First-principles data

Within DFT (r2SCAN), the calcium tin sulfide Ca$_{5}$SnS$_{6}$ (C2/m) is found to have an elastic stiffness C44 of 47.3 GPa, an elastic stiffness C55 of 47.4 GPa, an elastic stiffness C66 of 38.9 GPa, an elastic stiffness C15 of -11.8 GPa, an elastic stiffness C25 of 11.9 GPa and an elastic stiffness C35 of 0.0 GPa. Within DFT (r2SCAN), K6CuSi2O8 (P-1) is found to have an elastic stiffness C44 of 30.2 GPa, an elastic stiffness C55 of 19.4 GPa, an elastic stiffness C66 of 22.0 GPa, an elastic stiffness C14 of -1.6 GPa, an elastic stiffness C15 of -2.8 GPa and an elastic stiffness C16 of -2.1 GPa. Within r2SCAN+rVV10, Sc2TiTe4 (C2/m) is found to have an elastic stiffness C11 of 99.5 GPa, an elastic stiffness C12 of 33.3 GPa, an elastic stiffness C13 of 15.7 GPa, an elastic stiffness C22 of 88.9 GPa, an elastic stiffness C23 of 26.3 GPa and an elastic stiffness C33 of 101 GPa. Within DFT (r2SCAN), triniobium germanide (Nb$_{3}$Ge) (P4$_{2}$/n) is found to have an elastic stiffness C16 of 6.5 GPa. the magnesium vanadium oxide MgV$_{5}$O$_{10}$ (P1) was studied in r2SCAN+U, where its elastic stiffness C45 equals -14.6 GPa, its elastic stiffness C46 equals -10.5 GPa and its elastic stiffness C56 equals 3.1 GPa. Within DFT (r2SCAN), the Ta-W-Ir compound Ta$_{3}$WIr$_{4}$ (Pmmm) is found to have an elastic stiffness C11 of 541 GPa, an elastic stiffness C12 of 213 GPa, an elastic stiffness C13 of 204 GPa, an elastic stiffness C22 of 417 GPa, an elastic stiffness C23 of 279 GPa and an elastic stiffness C33 of 421 GPa. Within DFT (r2SCAN), the Cr-Mn-Ru compound CrMn$_{2}$Ru$_{5}$ (Cm) is found to have an elastic stiffness C11 of 400 GPa, an elastic stiffness C12 of 117 GPa, an elastic stiffness C13 of 95.6 GPa, an elastic stiffness C22 of 336 GPa, an elastic stiffness C23 of 166 GPa and an elastic stiffness C33 of 370 GPa. SrCa6La (C2/m) was studied in DFT (r2SCAN), where its elastic stiffness C11 equals 31.3 GPa, its elastic stiffness C12 equals 14.3 GPa, its elastic stiffness C13 equals 6.5 GPa, its elastic stiffness C22 equals 23.4 GPa, its elastic stiffness C23 equals 15.7 GPa and its elastic stiffness C33 equals 29.2 GPa.